Simulation summary

When Zn2InAsN4 (space group I-4) is calculated with r2SCAN meta-GGA, the bulk modulus K is 162 GPa.
When B2S (space group P-3m1) is calculated with r2SCAN meta-GGA, the bulk modulus K is 166 GPa.